Formula & Space group & System & Theory & Remark & Result \\
\hline
BaRhSnGe2 & No. 107 & - & PBEsol & without LO-TO splitting & highest optical phonon frequency at Γ 220 1/cm \\
Mn3FeNi2 & No. 123 & (110) biaxial strain, ε = -3% & SevenNet-l3i5 (machine-learned potential) & doubtful: it relaxed to a cell whose proportions differ from the given one's by over 8% & lowest Γ-point phonon frequency excluding acoustic modes (imaginary reported as negative) 119.3 1/cm \\